compound	case	functional	remark	common logarithm of the reaction probability per surface collision from the gas phase at 300 °C, layer blocking not included
dissociation of adsorbed SiCl₂ into adsorbed SiCl and Cl on CO-precovered Rh(111) (7.9 CO per nm²)	1.01 nm² cell	harmonic transition-state theory on RPBE//rev-vdW-DF2	any barrier to entering the layer is left out	0.0